According to LAK on r2SCAN geometries, an O atom (bonded to 2 Ga and 1 Zn; 3.60 Å from the defect) at interstitial H (charge +1; as a hydroxyl; nearest metals Ga at 2.4 Å, Ga at 2.5 Å, Zn at 2.6 Å, Zn at 2.7 Å and Ga at 2.9 Å) in amorphous 1:3:6 indium-gallium-zinc oxide (remark: such values missed their lab check; a learned potential made the glass) has a NQCC C_Q for ¹⁷O of 4.48 MHz. At the r2SCAN with semicore states level, an O atom (bonded to 3 In at 2.07 to 2.12 Å) (the lower in coupling of 2 such) in amorphous 10:1:1 indium-gallium-zinc oxide (quenched, defect-free, sample ID 6) (remark: such values missed their lab check; a learned potential made the glass; the sign means little, as η is near 1) shows a NQCC C_Q for ¹⁷O of -4.91 MHz.